Computed values

PBEsol+DMFT run on Zr6FeCd5 (Immm) finished: largest screened d-shell local moment in the paramagnetic phase = 0.334 Bohr magnetons, largest instantaneous d-electron local moment = 1.773 Bohr magnetons, effective mass enhancement = 1.100
PBEsol+DMFT run on Hf3Nb3Ir2 (Pmm2) finished: largest screened d-shell local moment in the paramagnetic phase = 0.062 Bohr magnetons, largest instantaneous d-electron local moment = 1.733 Bohr magnetons, effective mass enhancement = 1.044
PBEsol+DMFT run on Fe4PtPd (F-43m), uniaxial strain ∥ [001]: +1% finished: largest screened d-shell local moment in the paramagnetic phase = 2.012 Bohr magnetons, largest instantaneous d-electron local moment = 2.463 Bohr magnetons
PBEsol+DMFT run on MnNi5Cu6 (Immm), at 9 gigapascals finished: largest screened d-shell local moment in the paramagnetic phase = 3.511 Bohr magnetons, largest instantaneous d-electron local moment = 3.661 Bohr magnetons
PBEsol+DMFT run on V3PtB4 (Pmmm), +1.5% equibiaxial strain in (001) finished: largest screened d-shell local moment in the paramagnetic phase = 0.329 Bohr magnetons, largest instantaneous d-electron local moment = 1.835 Bohr magnetons, effective mass enhancement = 1.274
PBEsol+DMFT run on SrMnP (P4/nmm), at 1.5 gigapascals finished: largest screened d-shell local moment in the paramagnetic phase = 1.559 Bohr magnetons, largest instantaneous d-electron local moment = 2.389 Bohr magnetons, effective mass enhancement = 3.065
PBEsol+DMFT run on NbWGe2Si2 (C2/m), at 10 gigapascals finished: largest screened d-shell local moment in the paramagnetic phase = 0.100 Bohr magnetons, largest instantaneous d-electron local moment = 1.713 Bohr magnetons, effective mass enhancement = 1.042
PBEsol+DMFT run on Hf3VN (Pm-3m) finished: largest screened d-shell local moment in the paramagnetic phase = 1.049 Bohr magnetons, largest instantaneous d-electron local moment = 2.217 Bohr magnetons, effective mass enhancement = 1.641
PBEsol+DMFT run on MgNiSn2O6 (R3) finished: largest screened d-shell local moment in the paramagnetic phase = 1.888 Bohr magnetons, largest instantaneous d-electron local moment = 1.919 Bohr magnetons
PBEsol+DMFT run on YTi2B2 (I4/mmm), on the lattice of LaTi2B2 finished: largest screened d-shell local moment in the paramagnetic phase = 0.216 Bohr magnetons, largest instantaneous d-electron local moment = 1.585 Bohr magnetons, effective mass enhancement = 1.168
PBEsol+DMFT run on Co7Al2 (P-3m1) finished: largest screened d-shell local moment in the paramagnetic phase = 1.473 Bohr magnetons, largest instantaneous d-electron local moment = 1.810 Bohr magnetons, effective mass enhancement = 3.323
PBEsol+DMFT run on SnNi4S4 (I-42m) finished: largest screened d-shell local moment in the paramagnetic phase = 0.281 Bohr magnetons, largest instantaneous d-electron local moment = 1.049 Bohr magnetons, effective mass enhancement = 1.731
PBEsol+DMFT run on Li14Mn2O9 (P-3), +1% equibiaxial strain in (0001) finished: largest screened d-shell local moment in the paramagnetic phase = 4.763 Bohr magnetons, largest instantaneous d-electron local moment = 4.787 Bohr magnetons
PBEsol+DMFT run on CrMnPt4Al2 (P4/mmm), at the lattice parameters of CrMnRh4Al2 finished: largest screened d-shell local moment in the paramagnetic phase = 3.792 Bohr magnetons, largest instantaneous d-electron local moment = 3.957 Bohr magnetons
PBEsol+DMFT run on SrMn2N3 (Cmcm) finished: largest screened d-shell local moment in the paramagnetic phase = 0.510 Bohr magnetons, largest instantaneous d-electron local moment = 1.987 Bohr magnetons, effective mass enhancement = 1.559
PBEsol+DMFT run on Pt4Ni4Ga (I4/mmm) finished: largest screened d-shell local moment in the paramagnetic phase = 0.298 Bohr magnetons, largest instantaneous d-electron local moment = 1.048 Bohr magnetons, effective mass enhancement = 1.757
PBEsol+DMFT run on manganese sulfide (P4_2/mnm), at the lattice parameters of CdS finished: largest screened d-shell local moment in the paramagnetic phase = 4.829 Bohr magnetons, largest instantaneous d-electron local moment = 4.846 Bohr magnetons
PBEsol+DMFT run on Ti3InN (Pm-3m), +2% equibiaxial strain in (001) finished: largest screened d-shell local moment in the paramagnetic phase = 0.292 Bohr magnetons, largest instantaneous d-electron local moment = 1.635 Bohr magnetons, effective mass enhancement = 1.366
PBEsol+DMFT run on Pt5Ni2 (I4/mmm), +1.5% axial strain along [110] at fixed cross-section finished: largest screened d-shell local moment in the paramagnetic phase = 0.371 Bohr magnetons, largest instantaneous d-electron local moment = 1.044 Bohr magnetons, effective mass enhancement = 1.436
PBEsol+DMFT run on Fe4PdAl5 (P4/mmm) finished: largest screened d-shell local moment in the paramagnetic phase = 0.673 Bohr magnetons, largest instantaneous d-electron local moment = 1.762 Bohr magnetons, effective mass enhancement = 1.657
PBEsol+DMFT run on PrNi5 (P6/mmm) finished: largest screened d-shell local moment in the paramagnetic phase = 0.170 Bohr magnetons, largest instantaneous d-electron local moment = 1.029 Bohr magnetons, effective mass enhancement = 1.747
PBEsol+DMFT run on VMnCoPt (Pmmm) finished: largest screened d-shell local moment in the paramagnetic phase = 1.537 Bohr magnetons, largest instantaneous d-electron local moment = 2.489 Bohr magnetons, effective mass enhancement = 2.712
PBEsol+DMFT run on NbSi2O6 (P-31m), uniaxial strain ∥ [0001]: +1.5% finished: largest screened d-shell local moment in the paramagnetic phase = 0.938 Bohr magnetons, largest instantaneous d-electron local moment = 1.475 Bohr magnetons
PBEsol+DMFT run on TiMoCu4Ag2 (P-4m2) finished: largest screened d-shell local moment in the paramagnetic phase = 2.532 Bohr magnetons, largest instantaneous d-electron local moment = 2.981 Bohr magnetons
PBEsol+DMFT run on Cr2Ru3Rh3Cd4 (Pmmm) finished: largest screened d-shell local moment in the paramagnetic phase = 0.564 Bohr magnetons, largest instantaneous d-electron local moment = 2.113 Bohr magnetons, effective mass enhancement = 1.425
PBEsol+DMFT run on CrAl3 (I4/mmm) finished: largest screened d-shell local moment in the paramagnetic phase = 1.510 Bohr magnetons, largest instantaneous d-electron local moment = 2.383 Bohr magnetons
PBEsol+DMFT run on Co5Ge (P-3m1), at 2.5 GPa finished: largest screened d-shell local moment in the paramagnetic phase = 1.513 Bohr magnetons, largest instantaneous d-electron local moment = 1.834 Bohr magnetons, effective mass enhancement = 4.116
PBEsol+DMFT run on C10H24Cu2N4O8 (P-1), at 1 gigapascals (remark: not the ground state) finished: largest screened d-shell local moment in the paramagnetic phase = 0.819 Bohr magnetons, largest instantaneous d-electron local moment = 0.920 Bohr magnetons
PBEsol+DMFT run on PdO2F (C222_1), -3% equibiaxial strain in (010) finished: largest screened d-shell local moment in the paramagnetic phase = 0.702 Bohr magnetons, largest instantaneous d-electron local moment = 1.271 Bohr magnetons
PBEsol+DMFT run on MgTaRuAu (F-43m), on the lattice of MgTaRuIr finished: largest screened d-shell local moment in the paramagnetic phase = 0.169 Bohr magnetons, largest instantaneous d-electron local moment = 1.426 Bohr magnetons, effective mass enhancement = 1.092
PBEsol+DMFT run on Y6CoBiSb (P-6), +1% equibiaxial strain in (10-10) finished: largest screened d-shell local moment in the paramagnetic phase = 0.235 Bohr magnetons, largest instantaneous d-electron local moment = 1.497 Bohr magnetons, effective mass enhancement = 1.067
PBEsol+DMFT run on Na3CrH6 (C2/m) finished: largest screened d-shell local moment in the paramagnetic phase = 3.282 Bohr magnetons, largest instantaneous d-electron local moment = 3.460 Bohr magnetons